Crystal; System; Functional; Remark; Effective polar optical phonon frequency [cm-1]
t-phase HfO₂ (space group P42/nmc) with 6.25 cation% Si and 6.25 cation% Ti; stress-free, one quasi-random Hf28Si2Ti2O64 cell; r²SCAN+rVV10; "the tetragonal cell is distorted, and is tetragonal only on average; the cell is held, and may deform if free"; 208